Simulation summary

DSH gives a Fe(Mo) center (site 3 of 3) in WMo₃S₆Te₂ in P3m1 (8.33% Fe-doped) (remark: doubtful: the moment doesn't fit the electron count, so bands are partly filled on this k-mesh) a calculated E_LUMO − E_HOMO of 0.000 eV, a net spin magnetic moment per cell of 2.503 μB and a maximum spin magnetic moment on a single atom of 3.843 μB. rev-vdW-DF2 gives a Teᵢ⁰ center in Ge₇S₂SeTe₄ in Cm (supercell of 42 atoms) a calculated E_LUMO − E_HOMO of 0.000 eV. HSE06 gives Hg₅ZnSeTe₅ in P1 a calculated E_LUMO − E_HOMO of 0.045 eV. HSE06 gives a Mg(Ge) center in pyrite-type GeN₂ in Pa3̄ (25% Mg-doped) a calculated E_LUMO − E_HOMO of 0.000 eV and a maximum spin magnetic moment on a single atom of 0.231 μB.